[HSE06] LuHf2O4N [Cmcm]: magnetic moment = 0.00 μB per atom